Simulation summary

compound & system & method & remark & result \\
\hline
amorphous phase of In-Ga-Zn-O with 1:3:6 cation stoichiometry & Zn atom (bonded to 5 O; 3.74 Å from the defect) at an O vacancy (charge 0; the missing O was bonded to 1 Ga and 2 Zn; nearest metals Zn at 1.3 Å, Ga at 1.6 Å, Ga at 2.8 Å, Zn at 2.9 Å and Zn at 3.4 Å) & LAK on r2SCAN geometries & such values missed their lab check; a learned potential made the glass & electric quadrupole interaction constant C_Q(⁶⁷Zn) 22.2 MHz \\
amorphous gallium zinc oxide with an atomic Ga:Zn ratio of 1:1 & Zn atom (bonded to 4 O; 3.91 Å from the defect) at interstitial H (charge -1; as H on metal; nearest metals Zn at 1.6 Å, Zn at 1.6 Å, Ga at 2.7 Å, Ga at 3.0 Å and Ga at 3.4 Å) & HSE06 on r2SCAN geometries & such values missed their lab check; a learned potential made the glass; usually not the lowest form at this charge; includes a lasting rearrangement of the glass & electric quadrupole interaction constant C_Q(⁶⁷Zn) 12.7 MHz \\
amorphous phase of In-Ga-Zn-O with 1:1:2 cation stoichiometry & Zn atom (bonded to 4 O at 1.91 to 2.13 Å), quenched structure 8, no defects & LAK on r2SCAN geometries & such values missed their lab check; a learned potential made the glass & electric quadrupole interaction constant C_Q(⁶⁷Zn) 25.6 MHz \\
amorphous InGaZnO4 (cooled at 270 K/ps) & Zn atom (bonded to 4 O; 2.34 Å from the defect) at interstitial H (charge -1; as a hydroxyl; nearest metals Zn at 2.3 Å, Zn at 2.4 Å, In at 3.0 Å, Ga at 3.0 Å and In at 3.0 Å) & r²SCAN & such values missed their lab check; a learned potential made the glass; metals trap two of the electrons, and in HSE06 such forms are almost never as stable as charge +1 & electric quadrupole interaction constant C_Q(⁶⁷Zn) 21.6 MHz; electric field gradient asymmetry parameter 0.40 \\
amorphous indium zinc oxide with an atomic In:Zn ratio of 1:1 & Zn atom (bonded to 4 O; 2.85 Å from the defect) at an O vacancy (charge +2; the missing O was bonded to 2 In and 2 Zn; nearest metals Zn at 2.4 Å, In at 2.5 Å, Zn at 2.7 Å, In at 2.8 Å and Zn at 2.9 Å) & HSE06 on r2SCAN geometries & such values missed their lab check; a learned potential made the glass & electric quadrupole interaction constant C_Q(⁶⁷Zn) 21.0 MHz \\
amorphous In-Ga-Zn oxide (In:Ga:Zn = 2:1:2) & Zn atom (bonded to 4 O at 1.95 to 2.07 Å), defect-free, quenched sample 6 & LAK on r2SCAN geometries & such values missed their lab check; a learned potential made the glass & electric quadrupole interaction constant C_Q(⁶⁷Zn) 13.8 MHz \\
amorphous indium zinc oxide with an atomic In:Zn ratio of 1:3 & Zn atom (bonded to 4 O; 3.08 Å from the defect) at an O vacancy holding one H (charge -1; as H on metal; the missing O was bonded to 1 In and 3 Zn; nearest metals Zn at 1.9 Å, Zn at 2.1 Å, Zn at 2.1 Å, In at 2.2 Å and Zn at 3.1 Å) & r²SCAN & such values missed their lab check; a learned potential made the glass; it may ionize in a larger cell; metals trap two of the electrons, and in HSE06 such forms are almost never as stable as charge +1 & electric quadrupole interaction constant C_Q(⁶⁷Zn) 26.2 MHz; electric field gradient asymmetry parameter 0.34 \\
amorphous gallium zinc oxide with an atomic Ga:Zn ratio of 1:2 & Zn atom (bonded to 4 O; 3.87 Å from the defect) at interstitial H (charge -1; as H on metal; nearest metals Zn at 1.6 Å, Zn at 1.7 Å, Zn at 2.9 Å, Zn at 3.1 Å and Ga at 3.2 Å) & HSE06 on r2SCAN geometries & such values missed their lab check; a learned potential made the glass; usually not the lowest form at this charge & electric quadrupole interaction constant C_Q(⁶⁷Zn) 25.2 MHz \\
amorphous In-Zn oxide (In:Zn = 1:5) & Zn atom (neighbours O at 1.95, 1.98 and 1.99 Å; H at 1.61 Å; nearest metal Zn at 2.82 Å; 1.61 Å from the defect) at interstitial H (charge -1; as H on metal; nearest metals Zn at 1.6 Å, Zn at 1.7 Å, Zn at 2.4 Å, Zn at 2.5 Å and In at 3.1 Å) & HSE06 on r2SCAN geometries & such values missed their lab check; a learned potential made the glass; usually not the lowest form at this charge & electric quadrupole interaction constant C_Q(⁶⁷Zn) -8.8 MHz; electric field gradient asymmetry parameter 0.38 \\
amorphous phase of In-Ga-Zn-O with 1:1:4 cation stoichiometry & Zn atom (bonded to 4 O; 3.37 Å from the defect) at an O vacancy (charge 0; the missing O was bonded to 3 Zn; nearest metals Zn at 1.6 Å, Zn at 1.7 Å, Zn at 2.1 Å, Zn at 3.0 Å and Zn at 3.0 Å) & LAK on r2SCAN geometries & such values missed their lab check; a learned potential made the glass & electric quadrupole interaction constant C_Q(⁶⁷Zn) -16.3 MHz \\
amorphous In-Ga-Zn oxide (In:Ga:Zn = 5:1:6) & Zn atom (bonded to 4 O; 2.43 Å from the defect) at interstitial H (charge -1; as a hydroxyl; nearest metals Zn at 2.4 Å, Zn at 2.4 Å, In at 2.6 Å, In at 2.7 Å and Ga at 3.1 Å) & LAK on r2SCAN geometries & such values missed their lab check; a learned potential made the glass; it may ionize in a larger cell; metals trap two of the electrons, and in HSE06 such forms are almost never as stable as charge +1 & electric quadrupole interaction constant C_Q(⁶⁷Zn) -16.5 MHz \\
amorphous In-Ga-Zn oxide (In:Ga:Zn = 1:2:1) & Zn atom (neighbours O at 1.97, 1.97, 2.03 and 2.07 Å; nearest metal Ga at 2.78 Å; 2.9 Å from the defect) at interstitial H (charge +1; as a hydroxyl; nearest metals Ga at 2.5 Å, Ga at 2.5 Å, Zn at 2.9 Å, In at 3.0 Å and In at 3.9 Å) & LAK on r2SCAN geometries & such values missed their lab check; a learned potential made the glass & electric quadrupole interaction constant C_Q(⁶⁷Zn) -20.8 MHz; electric field gradient asymmetry parameter 0.84 \\
amorphous Ga-Zn oxide (Ga:Zn = 2:1) & Zn atom (bonded to 4 O; 3.55 Å from the defect) at interstitial H (charge -1; as H on metal; nearest metals Zn at 1.6 Å, Ga at 1.9 Å, Ga at 2.9 Å, Ga at 2.9 Å and Ga at 3.0 Å) & HSE06 on r2SCAN geometries & such values missed their lab check; a learned potential made the glass; usually not the lowest form at this charge & electric quadrupole interaction constant C_Q(⁶⁷Zn) -11.4 MHz \\
amorphous indium zinc oxide with an atomic In:Zn ratio of 2:1 & Zn atom (bonded to 5 O at 1.92 to 2.27 Å), quenched structure 4, no defects & LAK on r2SCAN geometries & such values missed their lab check; a learned potential made the glass & electric quadrupole interaction constant C_Q(⁶⁷Zn) -25.4 MHz \\
amorphous indium zinc oxide with an atomic In:Zn ratio of 1:2 & Zn atom (bonded to 5 O; 3.59 Å from the defect) at an O vacancy with one H 4.2 Å away (charge -1; as H on metal; the missing O was bonded to 2 In and 2 Zn; the metals nearest to the vacant site are In at 1.6 Å, Zn at 2.0 Å, Zn at 2.5 Å, In at 3.1 Å and Zn at 3.3 Å) & r²SCAN & such values missed their lab check; a learned potential made the glass; it may ionize in a larger cell; metals trap two of the electrons, and in HSE06 such forms are almost never as stable as charge +1 & electric quadrupole interaction constant C_Q(⁶⁷Zn) -16.7 MHz; electric field gradient asymmetry parameter 0.66 \\
amorphous gallium zinc oxide with an atomic Ga:Zn ratio of 1:5 & Zn atom (bonded to 4 O at 1.94 to 2.00 Å) (the 3rd highest in coupling of 3 such), quenched structure 7, no defects & r2SCAN with semicore states & such values missed their lab check; a learned potential made the glass & electric quadrupole interaction constant C_Q(⁶⁷Zn) -11.0 MHz \\
amorphous phase of In-Ga-Zn-O with 1:3:2 cation stoichiometry & Zn atom (bonded to 4 O; 2.89 Å from the defect) at interstitial H (charge +1; as a hydroxyl; nearest metals Ga at 2.3 Å, Ga at 2.4 Å, Zn at 2.5 Å, Zn at 2.9 Å and Ga at 3.1 Å) & r²SCAN & such values missed their lab check; a learned potential made the glass; includes a lasting rearrangement of the glass & electric quadrupole interaction constant C_Q(⁶⁷Zn) 14.8 MHz; electric field gradient asymmetry parameter 0.83 \\
amorphous phase of In-Ga-Zn-O with 2:3:1 cation stoichiometry & Zn atom (bonded to 5 O; 3.76 Å from the defect) at an O vacancy (charge +2; the missing O was bonded to 2 In, 1 Ga and 1 Zn; nearest metals In at 2.3 Å, In at 2.6 Å, Zn at 2.7 Å, Ga at 2.7 Å and In at 3.4 Å) & HSE06 on r2SCAN geometries & such values missed their lab check; a learned potential made the glass & electric quadrupole interaction constant C_Q(⁶⁷Zn) 27.2 MHz \\
amorphous phase of In-Ga-Zn-O with 2:1:3 cation stoichiometry & Zn atom (bonded to 4 O; 3.59 Å from the defect) at an O vacancy (charge +2; the missing O was bonded to 3 In and 1 Ga; nearest metals In at 2.2 Å, In at 2.3 Å, In at 2.5 Å, Ga at 2.6 Å and Ga at 3.1 Å) & HSE06 on r2SCAN geometries & such values missed their lab check; a learned potential made the glass; the sign means little, as η is near 1 & electric quadrupole interaction constant C_Q(⁶⁷Zn) 16.7 MHz \\
amorphous In-Ga-Zn oxide (In:Ga:Zn = 1:4:1) & Zn atom (bonded to 5 O at 1.91 to 2.22 Å), defect-free, quenched sample 5 & LAK on r2SCAN geometries & such values missed their lab check; a learned potential made the glass & electric quadrupole interaction constant C_Q(⁶⁷Zn) -14.9 MHz \\
amorphous phase of In-Ga-Zn-O with 3:1:2 cation stoichiometry & Zn atom (bonded to 4 O; 2.72 Å from the defect) at an O vacancy (charge 0; the missing O was bonded to 2 In, 1 Ga and 1 Zn; nearest metals In at 1.7 Å, Ga at 1.8 Å, In at 2.7 Å, Zn at 2.7 Å and Ga at 3.6 Å) & r²SCAN & such values missed their lab check; a learned potential made the glass & electric quadrupole interaction constant C_Q(⁶⁷Zn) -22.9 MHz; electric field gradient asymmetry parameter 0.44 \\
amorphous In-Ga-Zn oxide (In:Ga:Zn = 3:2:1) & Zn atom (bonded to 4 O; 3.56 Å from the defect) at an O vacancy (charge 0; the missing O was bonded to 3 In and 1 Zn; nearest metals In at 1.9 Å, Zn at 1.9 Å, In at 2.1 Å, In at 3.2 Å and Zn at 3.5 Å) & LAK on r2SCAN geometries & such values missed their lab check; a learned potential made the glass; it may ionize in a larger cell & electric quadrupole interaction constant C_Q(⁶⁷Zn) -20.1 MHz \\